First-principles data

Formula  Symmetry  Case  Method  Magnetic moment of Ru [μB]
W  Im$\bar{3}$m, cubic  Ru solute atom at the (110) surface, substitutional Ru on a top-layer W site at the step foot of unreconstructed vicinal (5 4 $\bar{1}$), 11.6 Å wide terraces, one Ru every 8.2 Å along the [1$\bar{1}$1] step direction  RPBE on rescaled PBEsol geometries  0.0
AlNi  Pm$\bar{3}$m, cubic  Ru replacing Ni, isostructural with CsCl, 108 atomic sites per supercell  r2SCAN  0.00